{"formula": "unpassivated (110) face of rutile-structured SnO2", "case": "ordered monolayer of the phosphonic acid C12H27O3P (R-PO(OH)2 → RPO3H* + H*, R = dodecyl, H* on a surface anion), coverage 2.33 molecules nm⁻², 1 per surface cell", "xc": "r²SCAN+rVV10 on rev-vdW-DF2 geometries", "remark": "this kind of calculation missed its lab check; sensitive to the slab's thickness; such changes were mostly too negative; protons moved, so the layer isn't quite the equation's product", "coating-induced vacuum level shift without band bending [eV]": -1.27}
{"formula": "unmodified AlN (10-10) surface", "case": "ordered monolayer of the carboxylic acid C7HF5O2 (R-COOH → RCOO* + H*, R = pentafluorophenyl, H* on a surface anion), coverage 2.59 molecules nm⁻², 2 per surface cell", "xc": "rev-vdW-DF2", "mean number of surface anchoring bonds [per molecule]": 2, "average O–Al bond length (molecule–surface) [Å]": 1.89}
{"formula": "MoF5* on Si-terminated Mo3Si(110) precovered with 17.7 Si*/nm²", "case": "surface cell area 1.35 nm²", "xc": "optB88-vdW//rev-vdW-DF2", "remark": "the same calculation in rev-vdW-DF2 missed its lab check on clean surfaces; the surface itself rearranges; an adsorbed state may be short-lived; the search may have missed a lower arrangement of the layer", "change in adsorption energy relative to the clean surface (positive = weaker binding) [eV]": 0.79}
{"formula": "aluminum arsenide", "sg": "F-43m", "case": "recoiling As atom, 144-atom simulation box at 0 K, one trajectory at recoil energy 18.8 eV, 4 bonded Al neighbours, knock-on along [0.32 -0.48 1] at 26° to the direction towards one of them, Al atom 2.2 Å forward along the recoil axis and 1.1 Å off it", "xc": "r²SCAN molecular dynamics", "potential energy relative to the perfect crystal at 676.29 fs [eV]": 9.55, "potential energy relative to the perfect crystal at 1012.3 fs [eV]": 8.87}